Calculated properties

Si(111):F with one F per top Si, etch step (*Si)3Si• + BCl3(g) → (*Si)3SiCl + BCl2(g) (the dangling bond taking Cl from BCl3), 1.15 nm² slab cell | transition-state theory on HSE06-D3(BJ)//r²SCAN+rVV10 with a ωB97M-V cluster correction (remark: r2SCAN+rVV10 missed its lab check on barriers; semilocal DFT tends to lower or remove radicals' barriers; the products lie above the transition state) | log10 of the rate of crossing the barrier in s⁻¹ (from the gas at 1 Torr, per free site, 25 °C) -15.2 | log10 of the rate of crossing the barrier in s⁻¹ (from the gas at 1 Torr, per free site, 250 °C) -7.6 | log10 of the rate of crossing the barrier in s⁻¹ (from the gas at 1 Torr, per free site, 600 °C) -3.3 | log10 of the rate constant of crossing the barrier in s⁻¹ (from the adsorbed state, 25 °C) -9.1 | log10 of the rate constant of crossing the barrier in s⁻¹ (from the adsorbed state, 250 °C) 0.3 | log10 of the rate constant of crossing the barrier in s⁻¹ (from the adsorbed state, 600 °C) 5.3